Computed values

Cs$_4$TlCl$_5$ [I4]
functional: optB88-vdW
remark: doubtful: it includes the strain energy of another functional's geometry
formation energy per atom: -2.01 eV atom⁻¹

MgCdSc8Zr2 [I4/mmm]
functional: vdW-DF2
calculated band-gap energy: 0.00 eV